DFT results

| Formula | Symmetry | System | Method | Remark | Electron effective mass m* [m_e] |
|---|---|---|---|---|---|
| Rb2AgSbCl6 | No. 225 | - | rSCAN | - | 0.36 |
| GeBi2SeTe3 | - | free-standing 2D crystal | SCAN | - | 0.11 |
| Pb2HfTiO6 | No. 123 | - | LDA | doubtful | 0.70 |
| AlYO3 | No. 156 | P = 4.5 GPa | r²SCAN | - | 0.41 |
| Pb4Sn3S5Se2 | No. 160 | - | LAK | doubtful | 0.17 |
| Sn2GeSiO8 | No. 47 | under +4.5% shear between [010] and [100] | PBEsol | - | 0.22 |
| PbMg2SeTe2 | Imm2 | - | LDA | doubtful | 0.29 |
| CuInGeS4 | No. 82 | -1.2% biaxial strain parallel to (001) | PBE | - | 0.20 |